Task: estimate the DD-PBE0 on HSE06 geometries result for a Mg substitutional on Si (Mg_Si) in β-silicon carbide (3C polytype, charge 0, spin 1, about C3v symmetry, nucleus: C with 4 Si at 1.88 to 1.89 Å, 2.92 Å from the atom with the most spin, mean of 6 alike).
Answer: ¹³C isotropic hyperfine parameter a_iso 4.68 MHz, anisotropic ¹³C HFC A_aniso (A∥ = A_iso + 2A_aniso) 2.74 MHz and ∫(ρ↑ − ρ↓) dV over the atom's Voronoi cell 0.049 electrons